Computed values

bare Ru(0001), surface Ru atom (bonded to 9 Ru, and to 2 C of the adsorbate; 0.1 Å above the adsorbate-free surface's top heavy atom; one of 2 alike) beside intact adsorbed 3-hexyne, coverage 0.99 per nm²; r²SCAN ΔSCF on r²SCAN+rVV10 geometries (remark: its lab check passed, but had no case like this); Ru 3d5/2 core-level binding energy (CLBE, Fermi-level reference, aligned to one measured peak): 279.83 eV; E$_{B}$(Ru 3d5/2) − E$_{B}$(substrate Ru 3d5/2): -0.16 eV; initial-state term of ΔE$_{B}$(Ru 3d5/2) relative to the substrate line: -0.14 eV; ΔBE_final(Ru 3d5/2) vs. substrate peak: -0.02 eV
pristine RuAl (110) facet, surface Ru atom (bonded to 6 Al and 4 Ru, and to Cl of the adsorbate; 0.2 Å above the adsorbate-free surface's top heavy atom; one of 4 alike) beside intact adsorbed HfCl4, coverage 1.00 per nm²; r²SCAN ΔSCF on r²SCAN+rVV10 geometries (remark: its lab check passed, but had no case like this; its calibration, in a metal, may not carry over; at best metastable, as a reacted form is lower); Ru 3d5/2 core-level binding energy (CLBE, Fermi-level reference, aligned to one measured peak): 278.86 eV